First-principles data

| Compound | Symmetry | System | Functional | Result |
|---|---|---|---|---|
| Zr2TiHfO8 | C222 | on the lattice of Zr2TiGeO8 | G0W0+BSE | binding energy of the lowest direct exciton 0.580 eV; energy of the lowest bright exciton 4.563 eV; refractive index at 589 nm with excitons 2.168 |
| Zr4Mo | C2/m | - | EAM (force field) | lowest optical phonon at the zone centre (negative if imaginary) 31.10 cm⁻¹ |